pair of neutral Cl and Ba atoms in vacuum, lowest electronic state found, relative to the separate atoms
functional: scalar-relativistic LDA
remark: not checked against measurements
interaction energy at a separation of 0.6 Å: 948.1 eV
interaction energy at a separation of 0.7 Å: 571.9 eV
interaction energy at a separation of 0.8 Å: 370.8 eV
interaction energy at a separation of 0.9 Å: 250.1 eV
interaction energy at a separation of 1 Å: 171.6 eV
interaction energy at a separation of 1.1 Å: 118.0 eV

pair of neutral Li and Cu atoms in vacuum, lowest electronic state found, relative to the separate atoms
functional: scalar-relativistic Hartree-Fock
remark: not checked against measurements
interaction energy at a separation of 0.07 Å: 10675.4 eV
interaction energy at a separation of 0.1 Å: 6258.2 eV
interaction energy at a separation of 0.125 Å: 4374.6 eV
interaction energy at a separation of 0.15 Å: 3198.5 eV
interaction energy at a separation of 0.2 Å: 1839.8 eV
interaction energy at a separation of 0.25 Å: 1126.5 eV

pair of neutral Cl and Lu atoms in vacuum, lowest electronic state found, relative to the separate atoms
functional: scalar-relativistic ωB97M-V
remark: not checked against measurements
interaction energy at a separation of 0.7 Å: 526.2 eV
interaction energy at a separation of 0.8 Å: 324.6 eV
interaction energy at a separation of 0.9 Å: 203.1 eV
interaction energy at a separation of 1 Å: 128.3 eV
interaction energy at a separation of 1.1 Å: 83.27 eV
interaction energy at a separation of 1.2 Å: 55.12 eV

an isolated pair of neutral Sr and Pb atoms, lowest electronic state found, relative to the separate atoms
functional: scalar-relativistic MP2
remark: not checked against measurements
interaction energy at a separation of 0.45 Å: 5122.0 eV
interaction energy at a separation of 0.5 Å: 3658.6 eV
interaction energy at a separation of 0.6 Å: 2009.7 eV
interaction energy at a separation of 0.7 Å: 1187.7 eV
interaction energy at a separation of 0.8 Å: 722.3 eV
interaction energy at a separation of 0.9 Å: 447.6 eV

pair of neutral Cl and Ni atoms in vacuum, lowest electronic state found, relative to the separate atoms
functional: scalar-relativistic r2SCAN
remark: not checked against measurements
interaction energy at a separation of 1.1 Å: 34.76 eV
interaction energy at a separation of 1.2 Å: 20.69 eV
interaction energy at a separation of 1.3 Å: 11.47 eV
interaction energy at a separation of 1.4 Å: 5.422 eV
interaction energy at a separation of 1.5 Å: 1.522 eV
interaction energy at a separation of 1.6 Å: -0.930 eV

pair of neutral Be and Cd atoms in vacuum, lowest electronic state found, relative to the separate atoms
functional: scalar-relativistic ωB97M-V
remark: not checked against measurements
interaction energy at a separation of 0.125 Å: 8807.0 eV
interaction energy at a separation of 0.15 Å: 6400.8 eV
interaction energy at a separation of 0.2 Å: 3797.1 eV
interaction energy at a separation of 0.25 Å: 2433.1 eV
interaction energy at a separation of 0.3 Å: 1609.6 eV
interaction energy at a separation of 0.35 Å: 1099.2 eV

an isolated pair of neutral F and Ne atoms, lowest electronic state found, relative to the separate atoms
functional: scalar-relativistic r2SCAN
remark: not checked against measurements
interaction energy at a separation of 0.7 Å: 74.05 eV
interaction energy at a separation of 0.8 Å: 45.24 eV
interaction energy at a separation of 0.9 Å: 29.99 eV
interaction energy at a separation of 1 Å: 21.68 eV
interaction energy at a separation of 1.1 Å: 15.02 eV
interaction energy at a separation of 1.2 Å: 9.405 eV

pair of neutral Cu and Ta atoms in vacuum, lowest electronic state found, relative to the separate atoms
functional: scalar-relativistic PBE0
remark: not checked against measurements
interaction energy at a separation of 0.8 Å: 407.6 eV
interaction energy at a separation of 0.9 Å: 238.2 eV

pair of neutral Na and Mg atoms in vacuum, lowest electronic state found, relative to the separate atoms
functional: scalar-relativistic r2SCAN
remark: not checked against measurements
interaction energy at a separation of 0.1 Å: 9931.2 eV
interaction energy at a separation of 0.125 Å: 6977.7 eV
interaction energy at a separation of 0.15 Å: 5163.7 eV
interaction energy at a separation of 0.2 Å: 3106.8 eV
interaction energy at a separation of 0.25 Å: 1987.1 eV
interaction energy at a separation of 0.3 Å: 1318.7 eV

an isolated pair of neutral S and Ru atoms, lowest electronic state found, relative to the separate atoms
functional: scalar-relativistic MP2
remark: not checked against measurements
interaction energy at a separation of 0.7 Å: 449.8 eV
interaction energy at a separation of 0.9 Å: 168.3 eV
interaction energy at a separation of 1 Å: 100.5 eV
interaction energy at a separation of 1.1 Å: 60.43 eV
interaction energy at a separation of 1.2 Å: 35.56 eV
interaction energy at a separation of 1.3 Å: 19.72 eV

pair of neutral Cr and Ir atoms in vacuum, lowest electronic state found, relative to the separate atoms
functional: scalar-relativistic Hartree-Fock
remark: not checked against measurements
interaction energy at a separation of 0.3 Å: 10219.0 eV
interaction energy at a separation of 0.35 Å: 6804.0 eV
interaction energy at a separation of 0.4 Å: 4627.3 eV
interaction energy at a separation of 0.45 Å: 3236.1 eV
interaction energy at a separation of 0.5 Å: 2328.4 eV
interaction energy at a separation of 0.6 Å: 1273.3 eV

pair of neutral C and S atoms in vacuum, lowest electronic state found, relative to the separate atoms
functional: scalar-relativistic PBE0
remark: not checked against measurements; the basis may hold a barely bound electron too tightly
interaction energy at a separation of 0.15 Å: 3813.9 eV

isolated neutral Se–Se atom pair, lowest electronic state found, relative to the separate atoms
functional: scalar-relativistic LDA
remark: not checked against measurements
interaction energy at a separation of 0.25 Å: 11655.6 eV
interaction energy at a separation of 0.3 Å: 7508.0 eV
interaction energy at a separation of 0.35 Å: 5012.0 eV
interaction energy at a separation of 0.4 Å: 3501.9 eV
interaction energy at a separation of 0.45 Å: 2496.3 eV
interaction energy at a separation of 0.5 Å: 1821.4 eV

pair of neutral Te and Au atoms in vacuum, lowest electronic state found, relative to the separate atoms
functional: scalar-relativistic PBE0
remark: not checked against measurements
interaction energy at a separation of 0.9 Å: 534.9 eV
interaction energy at a separation of 1 Å: 339.8 eV
interaction energy at a separation of 1.1 Å: 217.0 eV
interaction energy at a separation of 1.2 Å: 139.2 eV
interaction energy at a separation of 1.3 Å: 89.03 eV
interaction energy at a separation of 1.4 Å: 56.46 eV

pair of neutral As and Xe atoms in vacuum, lowest electronic state found, relative to the separate atoms
functional: scalar-relativistic CCSD(T)
remark: not checked against measurements
interaction energy at a separation of 0.8 Å: 535.4 eV
interaction energy at a separation of 0.9 Å: 332.9 eV
interaction energy at a separation of 1 Å: 215.1 eV
interaction energy at a separation of 1.1 Å: 144.2 eV
interaction energy at a separation of 1.2 Å: 98.96 eV
interaction energy at a separation of 1.3 Å: 68.70 eV

pair of neutral S and Sc atoms in vacuum, lowest electronic state found, relative to the separate atoms
functional: scalar-relativistic ωB97M-V
remark: not checked against measurements
interaction energy at a separation of 0.45 Å: 1019.0 eV
interaction energy at a separation of 0.5 Å: 766.3 eV
interaction energy at a separation of 0.6 Å: 464.2 eV
interaction energy at a separation of 0.7 Å: 301.1 eV
interaction energy at a separation of 0.8 Å: 194.0 eV
interaction energy at a separation of 0.9 Å: 121.2 eV

an isolated pair of neutral Mo and Ta atoms, lowest electronic state found, relative to the separate atoms
functional: scalar-relativistic MP2
remark: not checked against measurements; lacks spin-orbit coupling, which matters here; less sure, as one determinant describes the pair poorly; far from CCSD(T), as second order isn't enough
interaction energy at a separation of 1.4 Å: 19.21 eV
interaction energy at a separation of 1.5 Å: 7.106 eV
interaction energy at a separation of 1.6 Å: -0.198 eV

an isolated pair of neutral C and Ni atoms, lowest electronic state found, relative to the separate atoms
functional: scalar-relativistic CCSD(T)
remark: not checked against measurements
interaction energy at a separation of 0.1 Å: 11827.4 eV
interaction energy at a separation of 0.125 Å: 8221.7 eV
interaction energy at a separation of 0.15 Å: 5965.6 eV
interaction energy at a separation of 0.2 Å: 3389.3 eV
interaction energy at a separation of 0.25 Å: 2080.4 eV
interaction energy at a separation of 0.3 Å: 1364.7 eV

pair of neutral Be and Ta atoms in vacuum, lowest electronic state found, relative to the separate atoms
functional: scalar-relativistic Hartree-Fock
remark: not checked against measurements; lacks spin-orbit coupling, which matters here
interaction energy at a separation of 1.3 Å: 12.22 eV
interaction energy at a separation of 1.4 Å: 8.915 eV
interaction energy at a separation of 1.5 Å: 6.535 eV
interaction energy at a separation of 1.6 Å: 4.465 eV
interaction energy at a separation of 1.8 Å: 1.805 eV
interaction energy at a separation of 2 Å: 0.376 eV

pair of neutral Rh and Bi atoms in vacuum, lowest electronic state found, relative to the separate atoms
functional: scalar-relativistic PBE0
remark: not checked against measurements; lacks spin-orbit coupling, which matters here
interaction energy at a separation of 2 Å: 1.016 eV
interaction energy at a separation of 2.2 Å: -1.002 eV
interaction energy at a separation of 2.4 Å: -1.745 eV

pair of neutral Cr and Pb atoms in vacuum, lowest electronic state found, relative to the separate atoms
functional: scalar-relativistic Hartree-Fock
remark: not checked against measurements
interaction energy at a separation of 0.7 Å: 791.4 eV
interaction energy at a separation of 0.8 Å: 474.0 eV
interaction energy at a separation of 0.9 Å: 299.5 eV

an isolated pair of neutral Cs and Lu atoms, lowest electronic state found, relative to the separate atoms
functional: scalar-relativistic CCSD(T)
remark: not checked against measurements
interaction energy at a separation of 0.4 Å: 8384.1 eV
interaction energy at a separation of 0.7 Å: 1276.2 eV
interaction energy at a separation of 0.8 Å: 756.7 eV
interaction energy at a separation of 0.9 Å: 471.9 eV
interaction energy at a separation of 1 Å: 306.3 eV
interaction energy at a separation of 1.1 Å: 203.4 eV

an isolated pair of neutral V and I atoms, lowest electronic state found, relative to the separate atoms
functional: scalar-relativistic PBE0
remark: not checked against measurements
interaction energy at a separation of 0.3 Å: 7805.2 eV
interaction energy at a separation of 0.35 Å: 5273.8 eV
interaction energy at a separation of 0.4 Å: 3710.3 eV
interaction energy at a separation of 0.45 Å: 2696.9 eV
interaction energy at a separation of 0.5 Å: 1984.3 eV
interaction energy at a separation of 0.6 Å: 1085.5 eV

pair of neutral Ne and Ag atoms in vacuum, lowest electronic state found, relative to the separate atoms
functional: scalar-relativistic CCSD(T)
remark: not checked against measurements
interaction energy at a separation of 0.2 Å: 8730.0 eV
interaction energy at a separation of 0.25 Å: 5370.8 eV
interaction energy at a separation of 0.3 Å: 3511.0 eV
interaction energy at a separation of 0.35 Å: 2426.7 eV
interaction energy at a separation of 0.4 Å: 1747.5 eV
interaction energy at a separation of 0.45 Å: 1274.0 eV